First-principles data

compound; space group; case; theory; remark; result
B₅N₂P₂As; R3m; -; MACE-MPA-0 (machine-learned potential); -; heat of formation -0.14 eV/atom
In₂AlMgSr₂; Cm; +2.25% uniaxial strain along [010], other dimensions held; DFT (PBEsol); without LO-TO splitting; maximum zone-center phonon frequency (no LO-TO splitting) 226 cm-1